Calculated properties

4H-carborundum (P6_3mc, hexagonal), Cl-vacancy pair (Cl_C–Va_Si), 4H polytype, charge +1, spin 1, on the hexagonal site of Si and the quasi-cubic site of C, about Cs symmetry, nucleus: C with 3 Si at 1.82 to 1.83 Å, 3.33 Å from the atom with the most spin
functional: r2SCAN on HSE06 geometries
remark: in a test radical the isotropic part was over 25% off the all-electron value
¹³C Fermi contact term a: 66.1 MHz
dipolar part of the ¹³C hyperfine interaction, (A∥ − A_iso)/2: 19.4 MHz